Computed values

We ran ωB97M-V//ωB97X-D3(BJ) on the gas-phase dissociation ZrCpBr⁻ → ZrCp⁻ + Br (remark: not checked against measurements; a ground state's spin is unsure; spin-contaminated) and found that its dissociation energy at 0 K is 5.03 eV.